According to rev-vdW-DF2, the reaction NiCl2* + H* → NiCl* + HCl* on Al/Ni-terminated NiAl(110) precovered with 12.8 H per nm² (0.94 nm² cell) (remark: the layer rearranges into a higher form than its reference, and a lower one may exist) has a length of the breaking Ni-Cl bond in the transition state of 3.30 Å, a Cl-H bond length in the transition state (forming bond) of 1.33 Å, a rigid-slab imaginary frequency at the first-order saddle point, given as a positive number of 30 cm^-1, a q_Bader(ads) at the TS of -0.83 e and a change in forward activation energy on including zero-point energy of -0.04 eV.